Simulation summary

crystal; system; method; remark; difference of the Hf 4f binding energy from that of gaseous HfF4 (the solid's counted from the Fermi level, and the gas's from the vacuum level) [eV]
amorphous HfO2 MIM capacitor with W(110) electrodes; "Hf atom (bonded to 4 O at 1.95 to 2.21 Å and 2 W at 2.87 to 3.38 Å; 2.7 Å into the amorphous HfO2 from the electrode's outer plane) in a stack"; LAK ΔSCF on r2SCAN geometries; "atoms' shifts narrowly missed their lab check; one small model of the interface; the stack has a lower, rebuilt form; a final state screened by an electron from the metal, up to 1 eV under the poorly screened one; the oxide's binding energies are probably too high"; -9.58
monoclinic HfO2(001) between Ti3AlC(001) electrodes; "Hf atom (bonded to 6 O at 1.98 to 2.38 Å; 3.1 Å into the monoclinic HfO2(001) from the electrode's outer plane) in a stack"; LAK ΔSCF on r2SCAN geometries; "atoms' shifts narrowly missed their lab check; one small model of the interface; the stack's own moments are left out; a final state screened by an electron from the metal, up to 1 eV under the poorly screened one; the oxide's binding energies are probably too high"; -8.22
amorphous HfO2 between TiN(001) electrodes; "Hf atom (bonded to 5 O at 2.02 to 2.13 Å and 1 N at 2.19 Å; 2.3 Å into the amorphous HfO2 from the electrode's outer plane) in a stack"; PBEsol ΔSCF on r2SCAN geometries; "atoms' shifts narrowly missed their lab check; one small model of the interface; the stack has a lower, rebuilt form; a final state screened by an electron from the metal, up to 1 eV under the poorly screened one; the oxide's binding energies are probably too high"; -9.04